Cd$_{5}$S$_{2}$SeTe$_{2}$ in I$\bar{4}$m2 by HLE17 (remark: doubtful) -> hole effective mass (harmonic mean over directions) 0.420 m_e
GaNaFr$_{2}$Cl$_{6}$ in Fm$\bar{3}$m by DFT (PBEsol) (remark: doubtful) -> hole effective mass (harmonic mean over directions) 1.796 m_e
Al$_{3}$Sc$_{2}$N$_{5}$ in Imm2 by r2SCAN+SOC (remark: doubtful) -> hole effective mass (harmonic mean over directions) 4.358 m_e
B$_{2}$GaAl$_{2}$N$_{5}$ in I$\bar{4}$m2 by TM -> hole effective mass (harmonic mean over directions) 0.716 m_e
TaBa$_{2}$RbO$_{5}$ in Immm by DFT (LDA) (remark: doubtful) -> hole effective mass (harmonic mean over directions) 3.050 m_e
Ca$_{2}$BaF$_{6}$ in Immm by DFT (PBEsol) (remark: doubtful) -> hole effective mass (harmonic mean over directions) 3.275 m_e
RhZrP in F$\bar{4}$3m by LDA (VWN) -> hole effective mass (harmonic mean over directions) 0.382 m_e
PdSrCl$_{6}$ in R$\bar{3}$m by DFT (PBEsol) -> hole effective mass (harmonic mean over directions) 2.134 m_e, elastic constant C$_{11}$ 8.31 GPa, elastic constant C$_{12}$ 3.87 GPa, elastic constant C$_{13}$ 14.35 GPa, elastic constant C$_{33}$ 65.43 GPa